Calculated properties

According to optB88-vdW//rev-vdW-DF2, the decomposition of surface-bound CH3C(O)2CHC(CH3)O to surface-bound CH3C(O)2CHC(CH2)O and hydrogen adatom on Rh(100) (remark: not checked against measurements) has a reaction energy (each species adsorbed separately) of -0.48 eV.